Computed values

According to r²SCAN, TaAlO4 in #115 has a calculated electronic band gap of 3.46 eV.